HSE06 on r²SCAN geometries predicts that a Ga atom (with a share of the trapped electrons; neighbours O at 1.91, 1.96 and 1.99 Å; nearest metal Zn at 2.46 Å; 1.59 Å from the defect) at an O vacancy (charge 0; the missing O was bonded to 2 Ga and 1 Zn; nearest metals Ga at 1.6 Å, Zn at 1.8 Å, Ga at 2.3 Å, Ga at 2.5 Å and Zn at 3.4 Å) in amorphous gallium zinc oxide with an atomic Ga:Zn ratio of 2:1 (remark: such values missed their lab check; a learned potential made the glass) has a C_Q(⁷¹Ga) of -21.6 MHz and a quadrupolar asymmetry parameter ηQ of 0.51.
r²SCAN with semicore states gives a Ga atom (bonded to 5 O at 1.86 to 1.98 Å) (the higher in coupling of 2 such) in amorphous In-Ga oxide (In:Ga = 1:5) (defect-free, quenched sample 7) (remark: such values missed their lab check; a learned potential made the glass) a C_Q(⁷¹Ga) of -14.3 MHz.
r²SCAN with semicore states predicts that a Ga atom (bonded to 4 O at 1.78 to 1.92 Å) in amorphous gallium zinc oxide with an atomic Ga:Zn ratio of 5:1 (melt-quench model no. 3, without defects) (remark: such values missed their lab check; a learned potential made the glass) has a C_Q(⁷¹Ga) of 28.5 MHz.
HSE06 on r²SCAN geometries predicts that a Ga atom (bonded to 6 O; 3.47 Å from the defect) at an O vacancy with one H 2.9 Å away (charge -1; as H on metal; the missing O was bonded to 3 Ga; the metals nearest to the vacant site are Ga at 1.3 Å, Ga at 1.6 Å, Ga at 2.6 Å, Ga at 3.5 Å and Ga at 3.5 Å) in amorphous Ga2O3 (a-Ga2O3) (remark: such values missed their lab check; a learned potential made the glass; metals trap two of the electrons) has a C_Q(⁷¹Ga) of -7.8 MHz.
LAK on r²SCAN geometries gives a Ga atom (bonded to 4 O at 1.81 to 1.88 Å) in amorphous In-Ga-Zn-O (In:Ga:Zn = 1:4:1) (melt-quench model no. 8, without defects) (remark: such values missed their lab check; a learned potential made the glass) a C_Q(⁷¹Ga) of 16.6 MHz.